[PBEsol at r²SCAN's lattice] zincblende GaAs [F-43m], As-on-Ga antisite paired with S incorporated on the As sublattice, q = +1, C3v: mean distance from S to 3 Ga neighbours (for the defect's S, 64-site cell, one k-point) = 2.362 Å